Computed values

| Formula | Space group | Case | Theory | Remark | Smallest-magnitude principal value of the ²⁹Si hyperfine tensor [MHz] | ²⁹Si principal hyperfine coupling constant (intermediate in magnitude) [MHz] | Largest-magnitude principal value of the ²⁹Si hyperfine tensor [MHz] |
|---|---|---|---|---|---|---|---|
| diamond cubic Si | Fd-3m | Co on Si's site, charge -1, spin 1, about Cs symmetry, nucleus: Si with 1 Co at 2.31 Å and 3 Si at 2.33 to 2.38 Å, 2.31 Å from the atom with the most spin, mean of 2 alike | HSE06 | the isotropic part lacks core polarization | 12.2 | 13.3 | 18.8 |